Computed values

Task: estimate the r2SCAN result for Cd2HgMgS4 (R3m).
Answer: heat of formation -0.9 eV/atom

Task: estimate the AM05 result for Al3Cu2La (P6/mmm).
Answer: heat of formation -0.4 eV/atom

Q: What does r2SCAN give for Rh2TaZn (I4/mmm)?
A: The heat of formation is -0.6 eV/atom.

Q: What does LDA give for Pd3Si (C2/m) (remark: doubtful: it includes the strain energy of another functional's geometry)?
A: The heat of formation is -0.6 eV/atom.
Experimentally, Pd3Si (Pnma) has a formation enthalpy of -252.3 kJ/mol, or -0.65373 eV/atom.

Task: estimate the PBEsol result for CdMg5S2Se3Te (Pmm2).
Answer: heat of formation -1.1 eV/atom

Q: What does r²SCAN+rVV10 give for GaOS2Sb (P4/nmm) (remark: doubtful: it includes the strain energy of another functional's geometry)?
A: The heat of formation is -0.7 eV/atom.

Q: What does r2SCAN give for aluminum phosphide (P42/mnm)?
A: The heat of formation is -0.7 eV/atom.
In experiments on AlP (F-43m), the formation enthalpy is -164.5 kJ/mol, or -0.8525 eV/atom (298 K, relative to white phosphorus).

Task: estimate the AM05 result for HgPb3Se2Te2 (R-3m) (remark: doubtful: it includes the strain energy of another functional's geometry).
Answer: heat of formation -0.3 eV/atom

Task: estimate the HSE06 result for Cd2CsCu2KS4 (Cmm2).
Answer: heat of formation -0.8 eV/atom

Task: estimate the LDA result for BrCsF2 (Pnnm).
Answer: heat of formation -2.0 eV/atom

Q: What does rVV10 give for SrInF5 (P-1) (remark: doubtful: it includes the strain energy of another functional's geometry)?
A: The heat of formation is -3.1 eV/atom.

Task: estimate the SCAN result for 2H-TaTe2 (P63/mmc) (remark: doubtful: it includes the strain energy of another functional's geometry).
Answer: heat of formation -0.3 eV/atom

Task: estimate the optB88-vdW result for S4SnW (R3m).
Answer: heat of formation -0.6 eV/atom

Q: What does r2SCAN give for GeInNaO4 (I-4)?
A: The heat of formation is -1.8 eV/atom.

Q: What does LDA give for Ag2CuSiSSe3 (Cm) (remark: doubtful: it includes the strain energy of another functional's geometry)?
A: The heat of formation is -0.2 eV/atom.

Task: estimate the SevenNet-0 (machine-learned potential) result for AgK3O2Rb2Te (Pmm2).
Answer: heat of formation -1.0 eV/atom

Q: What does vdW-DF3-opt1 give for BiBr6InRb2 (R3) (remark: doubtful: it relaxed to a cell whose proportions differ from the given one's by over 8%)?
A: The heat of formation is -1.4 eV/atom.

Q: What does WC give for Mg2SiGeAs4 (I-4)?
A: The heat of formation is -0.3 eV/atom.

Q: What does MACE-MPA-0 (machine-learned potential) give for LaYGaGe (Amm2)?
A: The heat of formation is -0.8 eV/atom.

Task: estimate the PBEsol result for Ga2MoVZr2 (P-4m2).
Answer: heat of formation -0.4 eV/atom

Task: estimate the PBEsol result for Au3NbSe2Te2 (Cmm2).
Answer: heat of formation -0.3 eV/atom

Task: estimate the LDA result for ordered Mg0.8Cd0.2Te (I-4m2).
Answer: heat of formation -0.7 eV/atom

Task: estimate the PET-OMat-S (machine-learned potential) result for AgAuIn2 (Amm2).
Answer: heat of formation -0.1 eV/atom

Task: estimate the r2SCAN result for CCrV (P3m1).
Answer: heat of formation -0.3 eV/atom